Calculations on the zirconium telluride Zr3Te (I-4) with r2SCAN meta-GGA yield an rms electron velocity at the Fermi level of 1.59 10⁵ m/s. Calculations on the iron ruthenium germanide Fe3Ru4Ge (Im-3m) with r2SCAN meta-GGA yield an rms electron velocity at the Fermi level of 3.21 10⁵ m/s. With r2SCAN meta-GGA, we obtain for the calcium phosphide Ca3P (Pnma) an rms electron velocity at the Fermi level of 2.18 10⁵ m/s. Calculations on ZrPdAs (Pnma) with r2SCAN meta-GGA yield an rms electron velocity at the Fermi level of 2.93 10⁵ m/s and an anisotropy ratio of the plasma frequency (max/min) of 1.31. Calculations on V2GaAl5 intermetallic (P-4m2) with r2SCAN meta-GGA yield an rms electron velocity at the Fermi level of 1.81 10⁵ m/s. Calculations on TaS2 (R-3m) with r2SCAN meta-GGA yield an rms electron velocity at the Fermi level of 6.21 10⁵ m/s and an in-plane ⟨ω_p⟩ (r2SCAN) of 5.73 eV. Calculations on B20 cobalt monogermanide with r2SCAN meta-GGA yield an rms electron velocity at the Fermi level of 1.39 10⁵ m/s. Calculations on the lanthanum iron germanide LaFeGe3 (I4mm) with r2SCAN meta-GGA yield an rms electron velocity at the Fermi level of 5.00 10⁵ m/s. Calculations on delta-Ni3Sb with r2SCAN meta-GGA yield an rms electron velocity at the Fermi level of 4.12 10⁵ m/s and an anisotropy ratio of the plasma frequency (max/min) of 1.39. With r2SCAN meta-GGA, we obtain for the titanium antimonide Ti2Sb (I4/mmm) an rms electron velocity at the Fermi level of 2.06 10⁵ m/s. With r2SCAN meta-GGA, we obtain for the zirconium copper silicide ZrCuSi2 (P4/nmm) an rms electron velocity at the Fermi level of 5.43 10⁵ m/s. With r2SCAN meta-GGA, we obtain for VMnOs2 intermetallic (Fm-3m) an rms electron velocity at the Fermi level of 4.93 10⁵ m/s. With r2SCAN meta-GGA, we obtain for the hafnium tantalum selenide Hf2Ta3Se2 (I4/mmm) an rms electron velocity at the Fermi level of 4.15 10⁵ m/s and an in-plane ⟨ω_p⟩ (r2SCAN) of 4.54 eV. With r2SCAN meta-GGA, we obtain for the strontium copper phosphide SrCu4P2 (R-3m) an rms electron velocity at the Fermi level of 4.68 10⁵ m/s and an intermediate plasma frequency ω_p normalized to the smallest ω_p of 1.2. With r2SCAN meta-GGA, we obtain for the yttrium nickel germanide YNiGe2 (Immm) an rms electron velocity at the Fermi level of 5.22 10⁵ m/s and an anisotropy ratio of the plasma frequency (max/min) of 1.60. With r2SCAN meta-GGA, we obtain for KTi3Bi3Te (Fmm2) an rms electron velocity at the Fermi level of 3.29 10⁵ m/s and an intermediate plasma frequency ω_p normalized to the smallest ω_p of 5.6. Calculations on Zr3Tl (Pm-3m) with r2SCAN meta-GGA yield an rms electron velocity at the Fermi level of 4.51 10⁵ m/s. With r2SCAN meta-GGA, we obtain for the titanium iron germanide TiFeGe (F-43m) an rms electron velocity at the Fermi level of 2.37 10⁵ m/s and an ω_p²(majority spin) − ω_p²(minority spin) of 0.0 eV². Calculations on ThFe3Ni2 intermetallic (P6/mmm) with r2SCAN meta-GGA yield an rms electron velocity at the Fermi level of 3.07 10⁵ m/s and an ω_p²(majority spin) − ω_p²(minority spin) of 3.2 eV². With r2SCAN meta-GGA, we obtain for the hafnium niobium hydride HfNb2H4 (I4_1/a) an rms electron velocity at the Fermi level of 3.62 10⁵ m/s and an intermediate plasma frequency ω_p normalized to the smallest ω_p of 1.2. With r2SCAN meta-GGA, we obtain for the scandium iron germanide ScFeGe (P-62m) an rms electron velocity at the Fermi level of 1.06 10⁵ m/s and an ω_p²(majority spin) − ω_p²(minority spin) of 0.0 eV². With r2SCAN meta-GGA, we obtain for the manganese palladium germanide MnPdGe (P-62m) an rms electron velocity at the Fermi level of 4.87 10⁵ m/s and an ω_p²(majority spin) − ω_p²(minority spin) of 7.2 eV². Calculations on the barium palladium phosphide BaPdP (P-6m2) with r2SCAN meta-GGA yield an rms electron velocity at the Fermi level of 6.67 10⁵ m/s and a difference between the largest and smallest ω_p from the r²SCAN meta-GGA of 4.34 eV. With r2SCAN meta-GGA, we obtain for the strontium germanide Sr5Ge3 (I4/mcm) an rms electron velocity at the Fermi level of 2.44 10⁵ m/s.